crystal, symmetry, theory, formation energy referenced to the R3 phases of MgGa2HfO6 and MgAl2HfO6 [meV per atom]
MgAlGaHfO6, R3, PBEsol, 5.272